DFT results

Compound; Case; Theory; Remark; out-of-plane E-field in the film (negative if depolarizing) [MV/cm]
a shorted capacitor of tetragonal (P4mm) BaTiO3 (001) between Pt(001) electrodes; 16 cation planes thick, ending in TiO2 below and BaO above, fcc Pt strained to fit the film, abrupt single-domain model, polarized toward the top interface; PBEsol on r²SCAN+rVV10 geometries; not checked against measurements; 1.7
orthorhombic (Pca2_1) Hf₀.₅Zr₀.₅O₂(001) ferroelectric capacitor with W(110) electrodes at zero bias; 8 cation planes thick, ordered alloy, bcc W strained to fit the film, abrupt single-domain model, polarization counted from cubic fluorite, with 1/2 O added and 1/2 H added for each outermost cation at its top interface, polarized away from the top interface; LDA on r²SCAN+rVV10 geometries; not checked against measurements; 1.0
shorted ZrO₂-based FeCAP (Pca21 phase, (111) orientation) with Rh(111) electrodes; thickness 6 cation planes, fcc-Rh strained in plane to the ferroelectric, atomically sharp interfaces, monodomain, polarization with respect to the cubic fluorite phase; r²SCAN+rVV10; not checked against measurements; 0.8
shorted capacitor of wurtzite Al0.67Sc0.33N (0001) on Ti-ended TiN(111) and under Al(111); 8 cation planes thick, ordered alloy with zigzag chains of the rarer cation, rock-salt TiN and fcc Al strained to fit the film, abrupt single-domain model, polarized toward the top interface; LDA on r²SCAN+rVV10 geometries; "not checked against measurements; the bottom electrode is strained by up to 5.6%"; 1.9
a shorted capacitor of wurtzite AlN (0001) between Mo(110) electrodes; 12 cation planes thick, bcc Mo strained to fit the film, abrupt single-domain model; RPBE on r²SCAN+rVV10 geometries; not checked against measurements; 2.2
short-circuited NiSi₂/o-HfO₂/NiSi₂ heterostructure (polar Pca2_1 phase, Si-terminated electrodes, all layers (001)-oriented); 8 cation planes in the film, lattice mismatch taken up by straining the CaF2-type NiSi₂, sharp-interface monodomain model, polarization relative to the cubic fluorite parent; PBEsol in Quantum ESPRESSO on r²SCAN+rVV10 geometries; "not checked against measurements; the electrode is strained by up to 6.7%; an electrode reconstructed"; -1.1
short-circuited CoSi₂/o-ZrO₂/CoSi₂ heterostructure (polar Pca2_1 phase, Si-terminated electrodes, all layers (111)-oriented); 6 cation planes in the film, lattice mismatch taken up by straining the CaF2-type CoSi₂, sharp-interface monodomain model, polarization relative to the cubic fluorite parent; r²SCAN+rVV10; not checked against measurements; 0.5
(0001) slab of AlN in the wurtzite structure between the SrO faces of shorted SrIrO₃(001) electrodes; 8 cation layers thick, cubic perovskite SrIrO₃ strained to match the film, single domain with abrupt interfaces; PBEsol on r²SCAN+rVV10 geometries; "not checked against measurements; an electrode reconstructed; carriers spilled into the film in r2SCAN+rVV10, so barriers and fields reflect a pinned band edge, not the interface"; -16.0
a shorted capacitor of wurtzite Al0.86Sc0.14N (0001) between Cu(111) electrodes; 8 cation planes thick, ordered alloy with zigzag chains of the rarer cation, fcc Cu strained to fit the film, abrupt single-domain model; PBEsol on r²SCAN+rVV10 geometries; not checked against measurements; -0.6
P4mm PbZr₀.₅Ti₀.₅O₃(001) ferroelectric capacitor with VO₂-terminated SrVO₃(001) top and bottom electrodes in short circuit; 17 cation planes thick, ending in PbO, ordered alloy, cubic perovskite SrVO3 strained to fit the film, abrupt single-domain model; r²SCAN+rVV10; "not checked against measurements; sensitive to spin; a band edge is near the Fermi level in r2SCAN+rVV10, so carriers may spill into the film"; -3.7
wurtzite-phase Al₀.₆₇Sc₀.₃₃N (0001) layer between two grounded Ti-terminated TiB₂ (0001) contacts; film thickness: 8 cation planes, alloy order: zigzag minority-cation chains, electrodes: AlB₂-type TiB₂ strained to the film, interfaces: abrupt, single domain; TASK on r²SCAN+rVV10 geometries; "not checked against measurements; the electrode is strained by up to 6.8%; sensitive to spin"; 7.8
parallel-plate capacitor of wurtzite-type AlN(0001) with both Pt(001) plates grounded; single-domain film of 8 cation layers, abrupt interfaces, fcc-Pt coherently strained to the film; TASK on r²SCAN+rVV10 geometries; not checked against measurements; 1.1
a shorted capacitor of wurtzite AlN (0001) between Al-ended NiAl(001) electrodes; 8 cation planes thick, CsCl-type NiAl strained to fit the film, abrupt single-domain model; r²SCAN+rVV10; "not checked against measurements; the electrode is strained by up to 6.0%"; 5.5
a shorted capacitor of tetragonal (P4mm) BaTiO3 (001) between IrO2-ended SrIrO3(001) electrodes; 17 cation planes thick, ending in BaO, cubic perovskite SrIrO3 strained to fit the film, abrupt single-domain model; PBEsol on r²SCAN+rVV10 geometries; "not checked against measurements; a band edge is near the Fermi level in r2SCAN+rVV10, so carriers may spill into the film"; -2.2
short-circuited Au(001)/BaTiO₃(001)/Au(001) capacitor with a tetragonal P4mm film; thickness 16 cation planes, terminated by TiO₂ at the lower and BaO at the upper interface, face-centered cubic gold strained to match the film, abrupt junctions, single domain, P spontaneously reversed to point to the top electrode; PBEsol on r²SCAN+rVV10 geometries; "not checked against measurements; sensitive to the k-mesh; a band edge is near the Fermi level in r2SCAN+rVV10, so carriers may spill into the film"; 0.6
a shorted capacitor of wurtzite Al0.67Sc0.33N (0001) on Ti-ended TiN(111) and under Ru(0001); 8 cation planes thick, ordered alloy with zigzag chains of the rarer cation, rock-salt TiN and hcp Ru strained to fit the film, abrupt single-domain model, polarized toward the top interface; LDA on r²SCAN+rVV10 geometries; "not checked against measurements; the bottom electrode is strained by up to 5.6%"; 4.7
shorted metal-ferroelectric-metal structure of Pca2_1 HfO₂(111) with W-terminated WN(0001) as top and bottom electrodes; single-domain film of 6 cation layers, sharp interfaces, WN (NiAs structure) strained to the film lattice, P relative to cubic fluorite; TASK on r²SCAN+rVV10 geometries; "not checked against measurements; the electrode is strained by up to 5.0%"; 5.2
a shorted capacitor of wurtzite Al0.67Sc0.33N (0001) between Ti-ended TiN(111) electrodes; 10 cation planes thick, ordered alloy with zigzag chains of the rarer cation, rock-salt TiN strained to fit the film, abrupt single-domain model; PBEsol on r²SCAN+rVV10 geometries; "not checked against measurements; the electrode is strained by up to 5.6%"; 4.3
WSi₂(110)/w-AlN(0001)/WSi₂(110) heterostructure under short-circuit boundary conditions; 8 cation planes thick, tetragonal WSi2 strained to fit the film, abrupt single-domain model; RPBE on r²SCAN+rVV10 geometries; "not checked against measurements; an electrode reconstructed"; 1.8
P4mm PbTiO₃(001) ferroelectric capacitor with RuO₂-terminated SrRuO₃(001) top and bottom electrodes in short circuit; 17 cation planes thick, ending in PbO, cubic perovskite SrRuO3 strained to fit the film, abrupt single-domain model, with Sr in place of all the outermost cations at its top interface, polarized toward the top interface; r²SCAN+rVV10; "not checked against measurements; carriers spilled into the film in r2SCAN+rVV10, so barriers and fields reflect a pinned band edge, not the interface"; -4.6
a shorted capacitor of polar (Pca21) HfO2 (001) between W(110) electrodes; 6 cation planes thick, bcc W strained to fit the film, abrupt single-domain model, polarization counted from cubic fluorite; r²SCAN+rVV10; "not checked against measurements; the film is so thin that its interfaces distort its middle"; 2.1
a shorted capacitor of polar (Pca21) Hf0.5Zr0.5O2 (111) between Ru(0001) electrodes; 6 cation planes thick, ordered alloy, hcp Ru strained to fit the film, abrupt single-domain model, polarization counted from cubic fluorite, with 1/2 O removed for each outermost cation at its top interface, polarized away from the top interface; LDA on r²SCAN+rVV10 geometries; not checked against measurements; 2.4
short-circuited Pt(001)/PbTiO₃(001)/Pt(001) capacitor with a tetragonal P4mm film; 17 cation planes thick, ending in PbO, fcc Pt strained to fit the film, abrupt single-domain model, with Ca in place of all the outermost cations at its top interface, polarized away from the top interface; PBEsol on r²SCAN+rVV10 geometries; not checked against measurements; -1.3
shorted metal-ferroelectric-metal structure of Pca2_1 HfO₂(001) with N-terminated ZrN(111) as top and bottom electrodes; film thickness 8 cation planes, misfit strain taken up by rock-salt ZrN, sharp interfaces, no domain walls, P measured from cubic fluorite; LDA on r²SCAN+rVV10 geometries; "not checked against measurements; the electrode is strained by up to 6.9%; an electrode reconstructed"; 6.3